compound; space group; system; functional; remark; result
O site occupied by C in a stack of amorphous HfO2 between two TaN(001) contacts; -; d = 2.1 Å from the electrode's outermost plane, interface 1, 3 Hf + 1 Ta coordination, 8.0×10¹³ cm^-2; DFT-r2SCAN; "one site in one model; not checked against measurements"; defect formation energy at the Fermi energy of the electrode relative to graphite and O2 molecules 5.06 eV
clean Cu(111); -; "C atom (bonded to H and 2 C; one of 2 alike) of intact adsorbed thiophene, coverage = 1.14/nm2"; r2SCAN ΔSCF on r2SCAN+rVV10 geometries; not checked against measurements; "core-level C 1s binding-energy shift (relative to C bonded to H and 2 C in gaseous thiophene, after adding the adsorbate-free surface's work function) -0.91 eV; initial-state part of the C 1s shift (relative to C bonded to H and 2 C in gaseous thiophene, after adding the adsorbate-free surface's work function) 1.84 eV; final-state (screening) part of the C 1s shift (relative to C bonded to H and 2 C in gaseous thiophene, after adding the adsorbate-free surface's work function) -2.75 eV"
4H-SiC; P63mc; vacancy of C next to a vacancy of Si, 4H polytype, charge -1, spin 1/2, on the quasi-cubic site of C and the quasi-cubic site of Si, about Cs symmetry, nucleus: Si with 4 C at 1.84 to 1.90 Å, 1.84 Å from the atom with the most spin; DFT-HSE06; the isotropic part lacks core polarization; "isotropic hyperfine constant a(²⁹Si) 29.4 MHz; ²⁹Si dipolar hyperfine coupling T (A∥ = a_iso + 2T) 0.81 MHz"
reaction RuI(CO)(g) → RuI(g) + CO(g); -; -; CCSD(T)//ωB97X-D3(BJ); "not checked against measurements; a ground state's spin is unsure"; dissociation energy at 0 K 1.87 eV
baddeleyite (zirconia); -; N dopant on an O site complexed with an O vacancy, charge 0, spin 1/2, on the O site with 4 Zr at a mean 2.21 Å and the O site with 3 Zr at a mean 2.09 Å, about C1 symmetry, nucleus: Zr with 5 O at 2.09 to 2.18 Å and 1 N at 2.12 Å, 4.14 Å from the atom with the most spin; DFT-HSE06; "hardly checked against measurements for such a metal; much of the isotropic part may be the PAW potential's error; the isotropic part is numerically unsure by about 3 MHz; the orbital term is left out, and may be large; the isotropic part lacks core polarization"; "⁹¹Zr principal hyperfine coupling constant of smallest magnitude -22.0 MHz; intermediate-magnitude principal value of the ⁹¹Zr hyperfine tensor -28.0 MHz; zirconium-91 principal hyperfine coupling (largest in magnitude) -45.9 MHz"
zinc-blende GeSi; F-43m; Cd dopant on a Si site; DFT-HSE06; "may be too deep; a charge may not be stable"; "(1−/0) defect level above the top of the valence band 0.42 eV; (1−/0) defect level below the bottom of the conduction band 0.67 eV; (2−/1−) defect level above the top of the valence band 0.73 eV; (2−/1−) defect level below the bottom of the conduction band 0.37 eV"
clean W(110); -; "reaction MoOCl4 → MoOCl3* + Cl* at a full inhibitor layer of 3-hexyne (bound by hexyne → C6H9* + ½ H2; 3.4 per nm²), surface cell area 1.48 nm²"; r2SCAN+rVV10; "not checked against measurements; a product has no bond to the surface, and might desorb"; ΔE_rxn (separated reactants → adsorbed products) -1.57 eV
HCl on an otherwise clean Al(111) surface; -; associative (non-dissociative) adsorption at 0.91 nm⁻²; rev-vdW-DF2; "the same calculation in r2SCAN+rVV10 missed its lab check; at best metastable, as a reacted form is lower in r2SCAN+rVV10"; ΔE_ads (negative means binding) -0.19 eV
the gas-phase dissociative ionization e⁻ + BCl2(NHMe) → BCl(NHMe)⁺ + Cl + 2 e⁻; -; -; CCSD(T)//ωB97X-D3(BJ); not checked against measurements; reaction threshold energy from thermochemistry at 0 K 11.79 eV
Si3Ge:Ga (P-4m2, [Ga] = 7.5×10²⁰ cm⁻³, 6.25% of Ge sites); -; ordered alloy, periodically repeated neutral dopants, lattice constants fixed at the undoped r2SCAN values, no SOC; HSE06 on r2SCAN geometries; this method missed its lab check; theoretical change in Eg with doping (host-like valence edge to host-like conduction edge) -0.078 eV
In2O3 (amorphous); -; 108 O atoms, sample 2, generated by quenching, no defect introduced; DFT-r2SCAN; "not checked against measurements; a learned potential made the glass"; "atom-to-atom spread (1σ) of the initial-state O 1s shift 0.33 eV; minimum initial-state ΔBE(O 1s) referenced to the average BE -0.71 eV; maximum initial-state O 1s binding-energy shift relative to the mean over these atoms 0.89 eV"
oxygen vacancy (V_O) close to the interface between amorphous HfO2 and amorphous In3GaZn2O8; -; 3.9 Å deep in the a-In3GaZn2O8 layer measured from interface 2, bonded to 4 In; TASK; "one site in one model; a metastable level in HSE06; the glass itself may hold the carrier; the same calculation in HSE06 missed its lab check"; Et − Ev (+1/0), a-In3GaZn2O8 0.41 eV
disilicon dinitride oxide; Cmc2_1; N vacancy, charge -2, spin 1/2, about C1 symmetry, nucleus: N with 3 Si at 1.68 to 1.88 Å, 1.88 Å from the atom with the most spin; DD-PBE0 on HSE06 geometries; -; "a_iso(¹⁴N) 39.7 MHz; axial part b of the ¹⁴N hyperfine interaction (A∥ = a_iso + 2b) 1.74 MHz; CQ(¹⁴N) -1.95 MHz; Voronoi atomic spin population ρ 0.050 electrons"
trivalent Si (bonded to one Ge, one O and one Si) with added F near the interface of the HfO2/SiO2 gate dielectric with strained Si0.75Ge0.25(001) lattice-matched to Si; -; 0.6 Å deep in Si0.75Ge0.25, from interface 1 at its top (001) face bordering SiO2; HISS; "one site in one model; the site was built around H, so may be tight; a lower structure may be missing; not checked against measurements"; "ΔE(passivation) with F2 molecules as the source or sink of atoms, for εF at midgap in Si0.75Ge0.25 (negative values exothermic) -5.44 eV; passivation reaction energy (negative if exothermic) from HF, releasing 1/2 H2 (Fermi level at mid-gap of Si0.75Ge0.25) -2.40 eV"
gaseous AlMe2(dmp); -; dmp: 3-dimethylaminopropyl; PBE0-D3(BJ); -; "shortest center-to-ligand Al-C distance 1.981 Å; r_max(Al–C), central atom to ligand 2.002 Å; d_Al-N (central atom-ligand bond) 2.091 Å; intrinsic atomic orbital charge on the central Al 1.03 e; QTAIM charge on the central Al 2.34 e"
neutral Pd atom interacting with a neutral Bi atom in vacuum; -; head-on impact, CM-frame energies, lowest electronic state obtained; scalar-relativistic ωB97M-V; not checked against measurements; "closest-approach distance at 300 eV 1.019 Å; closest-approach distance at 1000 eV 0.763 Å; closest-approach distance at 3000 eV 0.560 Å"
fourth transition state in the aqueous cleavage of the Si-N bond of SiF3-N(SiH3)2 (a cluster model of silicon nitride) by water (helped by HF); -; "3 further explicit waters, etchant at 1 mol/L, associative path; at this point: H transfer"; ωB97M-V/SMD//B3LYP-D4; -; "WBI of the Si–N bond to the leaving group 0.40; IAO charge on the central Si atom 1.96 e; IAO atomic charge on the departing N atom -1.09 e"
gas-phase oxidative addition Ir(EtCp)(CO) + H2 → IrH2(EtCp)(CO); -; -; PBE0-D3(BJ)//ωB97X-D3(BJ); "the same calculation in ωB97M-V missed its lab check on transition metals' reaction enthalpies; strong spin-orbit coupling is left out"; enthalpy change from reactants to products at 298 K -246.5 kJ/mol
neutral In atom interacting with a neutral Lu atom in vacuum; -; state: lowest found, ratio: interaction energy / unscreened nuclear repulsion energy; scalar-relativistic r2SCAN; not checked against measurements; "screening function of the repulsive pair potential at 0.9 Å 0.00734; screening function of the repulsive pair potential at 1 Å 0.00511; screening function of the repulsive pair potential at 1.1 Å 0.00363; screening function of the repulsive pair potential at 1.2 Å 0.00261; screening function of the repulsive pair potential at 1.3 Å 0.00189; screening function of the repulsive pair potential at 1.4 Å 0.00137"
elementary step SiFI3* + * → SiFI2* + I* on CoSi2(111) with Si termination; -; -; RPBE//rev-vdW-DF2; -; transition-state energy relative to the gas-phase reactant 0.87 eV
Al1 Cu1; C2/m; Cu antisite on the Al site, Al site, Wyckoff position 2d, β = 125°; RPBE + defect scattering theory; not checked against measurements; average residual resistivity per at.% over crystal directions, dilute limit 2.62 μΩ cm per at.%
substitutional H on an O site in amorphous gallium zinc oxide (Ga/Zn = 1/1); -; Ga–H configuration (1.55 Å), 2.71 Å between H and the closest O, charge state q = +1; DFT-r2SCAN; "a learned potential made the glass; this method's wavenumbers just missed their lab check"; "ω_max of H (harmonic) 1913 1/cm; QB(H) -0.39 e"
bilayer of α-In2Se3-type In2S3 (fourfold side up) on α-In2Se3-type In2S3 (fourfold side down) in AbBcA CaBbC stacking; -; stacking listed bottom to top, anions in uppercase; HSE06-D3(BJ) on r2SCAN+rVV10 geometries; "not checked against measurements; sensitive to the layer spacing, which this method didn't relax"; energy relative to AbBcA BcAaB stacking 4.28 meV per unit cell
the gas-phase ligand exchange Ru(C2H5)Cp(CO)2 + AlH3 → RuHCp(CO)2 + AlH2(C2H5); -; -; transition-state theory with Eckart tunneling on ωB97M-V//ωB97X-D3(BJ); not checked against measurements; "base-10 logarithm of the high-pressure-limit probability of reaction per collision at 100 °C -18.6; base-10 logarithm of the high-pressure-limit probability of reaction per collision at 200 °C -15.7; base-10 logarithm of the high-pressure-limit probability of reaction per collision at 300 °C -13.8; base-10 logarithm of the high-pressure-limit probability of reaction per collision at 400 °C -12.4"